Computed values

Within PBEsol, Cu2Al3 [Immm] is found to have a cell volume per atom of 14 Å^3/atom.
Co<sub>3</sub>Fe<sub>4</sub>Ni [P4/mmm] (+1.12% shear strain between [100] and [001]) was studied in LDA, where its net spin moment equals 2.1 μ_B/atom.